DFT results

## Cu2GaAlS4 (space group I-42m), partner: Ag(001)
r²SCAN+rVV10 results
work of adhesion to Ag(001) by r2SCAN+rVV10: 0.85 J/m²
wetting ratio with Ag(001) by r2SCAN+rVV10: 0.33
energy of the interface with Ag(001) by r2SCAN+rVV10: 1.07 J/m²

## Zn2GaTaN4 (space group Pmn21), partner: Ag(001), face: (1 2 0)
r²SCAN+rVV10 results
work of adhesion to Ag(001) by r2SCAN+rVV10: 0.81 J/m²
wetting ratio with Ag(001) by r2SCAN+rVV10: 0.32
energy of the interface with Ag(001) by r2SCAN+rVV10: 1.96 J/m²

## ZnGaTiN3 (space group Cc), partner: Ag(001)
r²SCAN+rVV10 results
work of adhesion to Ag(001) by r2SCAN+rVV10: 1.55 J/m²
wetting ratio with Ag(001) by r2SCAN+rVV10: 0.61
energy of the interface with Ag(001) by r2SCAN+rVV10: 1.60 J/m²

## Te2SeO7 (space group Pmn2_1)
r²SCAN+rVV10 results
work of adhesion to Ag(001) by r2SCAN+rVV10: 0.65 J/m²
energy of the interface with Ag(001) by r2SCAN+rVV10: 0.98 J/m²
wetting ratio with Ag(001) by r2SCAN+rVV10: 0.25

## Cu2Mg3S4 (space group R-3m), partner: Ag(001)
r²SCAN+rVV10 results
work of adhesion to Ag(001) by r2SCAN+rVV10: 0.79 J/m²
wetting ratio with Ag(001) by r2SCAN+rVV10: 0.31
energy of the interface with Ag(001) by r2SCAN+rVV10: 1.07 J/m²

## Na4TeO5 (space group P-1), partner: Ag(001)
r²SCAN+rVV10 results
work of adhesion to Ag(001) by r2SCAN+rVV10: 0.57 J/m²
wetting ratio with Ag(001) by r2SCAN+rVV10: 0.22
energy of the interface with Ag(001) by r2SCAN+rVV10: 1.53 J/m²

## rutile SnO2 (space group P42/mnm)
r²SCAN+rVV10 results
work of adhesion to Ag(001) by r2SCAN+rVV10: 1.20 J/m²
energy of the interface with Ag(001) by r2SCAN+rVV10: 1.61 J/m²
wetting ratio with Ag(001) by r2SCAN+rVV10: 0.47

## Be2TeSe (space group I-42d)
r²SCAN+rVV10 results
work of adhesion to Ag(001) by r2SCAN+rVV10: 0.64 J/m²
energy of the interface with Ag(001) by r2SCAN+rVV10: 1.26 J/m²
wetting ratio with Ag(001) by r2SCAN+rVV10: 0.25

## Zn2SiO5 (space group Imm2)
r²SCAN+rVV10 results
work of adhesion to Ag(001) by r2SCAN+rVV10: 1.76 J/m²
energy of the interface with Ag(001) by r2SCAN+rVV10: 0.69 J/m²
wetting ratio with Ag(001) by r2SCAN+rVV10: 0.69